DFT results

[DFT-r2SCAN] TaNb₂W₂Mo₄ (C2/m, No. 12): real dielectric function ε1(633 nm) = -3.8, dielectric loss factor ε″ at 633 nm wavelength = 26
[DFT-r2SCAN] BaSr₃Mg₈ (P3m1, No. 156): real dielectric function ε1(633 nm) = -12, dielectric loss factor ε″ at 633 nm wavelength = 6.9
[DFT-r2SCAN] MoMnInC (P-3m1, No. 164): real dielectric function ε1(633 nm) = 5.9, dielectric loss factor ε″ at 633 nm wavelength = 23
[DFT-r2SCAN] Lu3Ir2Ge3 (Cmcm): real dielectric function ε1(633 nm) = 2.1, dielectric loss factor ε″ at 633 nm wavelength = 16
[DFT-r2SCAN] YGaSi (Imma, No. 74): real dielectric function ε1(633 nm) = -2.8, dielectric loss factor ε″ at 633 nm wavelength = 24
[DFT-r2SCAN] ZrCoRuSn (F-43m): real dielectric function ε1(633 nm) = 17, dielectric loss factor ε″ at 633 nm wavelength = 11
[DFT-r2SCAN] PtAlTeO₆ (P4₂nm, No. 102): real dielectric function ε1(633 nm) = 2.1, dielectric loss factor ε″ at 633 nm wavelength = 1.4
[DFT-r2SCAN] Sc₆TcTl₂ (P-62m, No. 189): real dielectric function ε1(633 nm) = -0.91, dielectric loss factor ε″ at 633 nm wavelength = 12